At the N12-SX level, Se-site Te in a sheet of Mg2SeI2 (1 in every 7 substituted) shows an EA of 3.09 eV.
According to PBEsol+D3(BJ), the (11-20) surface of corundum-type In2S3 (film 9.9 angstroms in thickness) has an EA of 5.53 eV.
At the DFT-r2SCAN level, the (001) surface of monoclinic RuSeTe (P21/c) (film 12.3 angstroms in thickness) shows an EA of 4.11 eV.
According to DFT-PBEsol, Br-site Se in a sheet of LaBrI2 (1 in every 8 substituted) has an EA of 5.65 eV.
At the vdW-DF3-opt2 level, the (100) surface of barite-type KBF4 (film 13.0 angstroms in thickness) shows an EA of 1.35 eV.
According to DFT-HSE06, the (10-10) surface of trigonal KBiS2 (P-3m1) (film 10.5 angstroms in thickness) has an EA of 3.14 eV.
At the DFT (LDA) level, a sheet of ZrSnS2Se2 (Pmn21) (1 layer) shows an EA of 6.28 eV.
At the DFT-r2SCAN level, the (010) surface of monoclinic LaYS3 (P21/m) (film 11.9 angstroms in thickness) shows an EA of 3.63 eV.
At the TASK level, the (010) surface of monoclinic CaLaAgTe3 (P21/m) (film 6.5 angstroms in thickness) shows an EA of 3.07 eV.
According to DFT-HSE06, a freestanding sheet of YFeF6 has an EA of 5.08 eV.
According to SCAN+rVV10, a freestanding sheet of monoclinic Sb2AsS2 (C2/m) (1-layer-thick film) has an EA of 3.51 eV.
According to DFT-r2SCAN, the (11-20) surface of CdZn2S2Te (P3m1) (10.2 Å film) has an EA of 3.82 eV.
According to DFT-PBEsol, the neutral Pt vacancy (next to 2 S and 4 Se) in a sheet of ordered PtS0.5Se1.5 (periodic cell with 24 atoms) has an EA of 4.97 eV.
At the HSE12 level, a freestanding sheet of monoclinic ordered Hf0.6Zr0.4S1.6Te0.4 (Cm) (2 ML) shows an EA of 4.86 eV.
According to DFT (LDA), a freestanding sheet of monoclinic BiSb2GaSe6 (Cm) (3 ML) (remark: doubtful) has an EA of 5.28 eV.
At the HSE03 level, the (010) surface of β-NaGaO2 (film 3.6 angstroms in thickness) shows an EA of 2.72 eV.
At the HISS+SOC level, the (001) surface of orthorhombic CsMnO4 (Pnma) (4.0 Å film) shows an EA of 4.63 eV.
According to DFT (LDA), the (10-10) surface of rhombohedral MgCN2 (R-3m) (film 4.7 angstroms in thickness) has an EA of 4.02 eV.
At the DFT-PBEsol level, the (11-20) surface of trigonal PbSn2S3 (P-3m1) (film 8.2 angstroms in thickness) shows an EA of 3.61 eV.
According to WC, the (001) surface of monoclinic ordered In0.5Ga0.5AlO3 (C2/c) (film 7.8 angstroms in thickness) has an EA of 5.37 eV.
At the DFT-PBEsol level, the (010) surface of orthorhombic MgCdHgS3 (Imm2) (film 10.3 angstroms in thickness) shows an EA of 4.41 eV.
At the DFT-PBEsol level, the (010) surface of monoclinic Cu2ZnSiO4 (C2/m) (film 4.2 angstroms in thickness) shows an EA of 4.57 eV.
At the DFT-HSE06 level, the (001) surface of orthorhombic CrSbS3 (Pnma) (film 6.3 angstroms in thickness) shows an EA of 3.66 eV.
According to BEEF-vdW, the (010) surface of monoclinic AgGaTe2 (P21/c) (film 8.2 angstroms in thickness) has an EA of 4.13 eV.
At the DFT-r2SCAN level, the (101) surface of BaFe2Se4 (I4/m) (8.6 Å film) (remark: not the ground state; doubtful) shows an EA of 4.89 eV.
According to DFT-PBEsol, the (11-20) surface of trigonal AgAlSe2 (P3m1) (film 5.6 angstroms in thickness) has an EA of 3.99 eV.
According to DFT-HSE06, S-site Te in a sheet of InGeS3 (with 4.17% tellurium) (remark: doubtful) has an EA of 4.30 eV.
According to optB88-vdW, a freestanding sheet of monoclinic Sn2PtS6 (C2/m) (2 ML) has an EA of 5.06 eV.
At the DFT-HSE06 level, a freestanding sheet of ordered In0.75Ga0.25Se0.75S0.25 (remark: doubtful) shows an EA of 4.04 eV.
At the HSEsol level, the (10-10) surface of hexagonal Ge5Si (P-62m) (H-passivated thin film, t = 11.9 Å) shows an EA of 3.31 eV.
According to DFT-PBEsol, the (001) surface of cubic CaSnF6 (Fm-3m) (film 8.4 angstroms in thickness) has an EA of 4.15 eV.
According to v2-sregTM, the (100) surface of orthorhombic BiCoO3 (Pnma) (film 10.9 angstroms in thickness) has an EA of 4.67 eV.